DFT results

Within TASK, V_N near the Si3N4/GaN interface on the polar faces of GaN (3.7 Å deep in a-Si3N4 on Ga-face GaN (0001), interface 1, 3 Si neighbours) (remark: one site in one model; the defect moves or rebonds away from this site; includes a wider rearrangement of the stack; the same calculation in HSE06 missed its lab check) is found to have an E_t − E_v (+1/-1), GaN of 2.03 eV.

Within HISS, an H interstitial near the Al2O3/GaN(0001) interface (Al2O3 on N-face GaN(000-1), interface 2, 5.1 Å deep in the GaN, 1 N neighbours for q = +1, 3 Ga for q = -1) (remark: one site in one model; the same calculation in HSE06 missed its lab check) is found to have an E_t − E_v (+1/-1), GaN of 3.32 eV.

Within r2SCAN, an N dangling bond (backed by three Ga) near the interface of SiO2 on the polar faces of GaN (1.0 Å into the GaN from interface 2, the N face, (000-1), of GaN against SiO2) (remark: one site in one model; the same calculation in HSE06 failed its lab check on Si and SiC) is found to have an E_t − E_v (0/-1), GaN of 1.17 eV.

an N vacancy near the interface of pseudomorphic Al0.25Ga0.75N on GaN(0001) (6.2 Å into the GaN from interface 2, the N face, (000-1), of GaN against Al0.25Ga0.75N, at a site bonded to 4 Ga) was studied in TASK (remark: one site in one model; one charge is only metastable; the same calculation in HSE06 missed its lab check), where its E_t − E_v (+3/+1), GaN equals -0.05 eV and its E_t − E_v (+2/+1), GaN equals -0.13 eV.